Calculations on a (100)-oriented NiNbTa surface (#70) (film thickness 7.5 Å) with HSE06 hybrid DFT yield a density of states within about 0.2 eV of the Fermi energy of 0.756 states/eV per atom.
With HSE06+D3(BJ), we obtain for As$_{\mathrm{S}}$ (site 2 of 4) in Ga$_5$In$_3$Se$_4$S$_4$ (#1) (substitution level 1/8) (remark: doubtful: it includes the strain energy of another functional's geometry) a ΔE$_{sub}$ of 2.21 eV.
Calculations on a film, in (110) orientation, of AlCo$_2$Mn (about 10 Å thick, with silicon in place of the outermost aluminum) with GGA-PBEsol yield a density of states within about 0.2 eV of the Fermi energy of 0.686 states/eV per atom, a DOS spin polarization near E$_F$ of 26.30 % and a largest single-site spin moment (m$_{max}$) of 3.320 Bohr magnetons.
Calculations on a (10$\bar{1}$0)-oriented C14 Laves phase Tc$_2$Sc surface (#194) (film thickness 9.0 Å) with r2SCAN meta-GGA yield an average nearest-neighbor distance ⟨d$_{NN}$⟩ of 2.630 Å, a slab thickness between the outermost nuclei of 7.401 Å and a minimum nearest-neighbour distance of 2.404 Å.
Calculations on the (100) surface of Ta4W (I4/m) (3.6 Å film) with rVV10 yield a density of states within about 0.2 eV of the Fermi energy of 1.292 states/eV per atom.
Calculations on the (11-20) surface of GaBP2 (P3m1) (5.2 Å film) with r2SCAN meta-GGA yield an electron affinity of 5.21 eV.
With r2SCAN meta-GGA, we obtain for a (11$\bar{2}$0)-oriented CaAl2Si2-type Mg$_2$BaAs$_2$ surface (#164) (film thickness 11.2 Å) a valence band maximum below the vacuum level of 4.08 eV.
Calculations on neutral Ar$_{\mathrm{i}}$ in Mg$_{15}$Sb (#187) (supercell size: 48 atoms, chemical potential limit: Sb-rich) with GGA-PBEsol yield a defect formation energy of 4.16 eV.
With HSE06 hybrid DFT, we obtain for AlCuCe (#189) a total magnetic moment per atom of 0.38 μB per atom.
With r2SCAN meta-GGA, we obtain for As$_{\mathrm{P}}$ (site 3 of 3) in Pt$_4$SrP$_6$ (#15) (substitution level 1/24) a ΔE$_{sub}$ of 0.39 eV.
Calculations on a (010)-oriented Al$_5$As$_3$Sb$_2$ surface (#8) (film thickness 8.3 Å) with HSE06 hybrid DFT yield a computed E$_g$ of 1.53 eV.
Calculations on Fe$_{\mathrm{W}}$ (site 1 of 3) in W$_2$SeTe$_3$ (#187) (substitution level 1/12) with rVV10 yield a net spin magnetic moment per cell of 2 Bohr magnetons and a largest single-site spin moment (m$_{max}$) of 1.665 Bohr magnetons.